am-InGaZnO₄, Ga atom (bonded to 4 O; 3.82 Å from the defect) at an O vacancy (charge +2; the missing O was bonded to 2 Ga and 1 Zn; nearest metals Zn at 1.9 Å, Ga at 2.1 Å, Ga at 2.7 Å, In at 3.6 Å and Ga at 3.8 Å) / HSE06 on r2SCAN geometries (remark: such values missed their lab check; a learned potential made the glass; includes a lasting rearrangement of the glass) / C_Q(⁷¹Ga): -15.1 MHz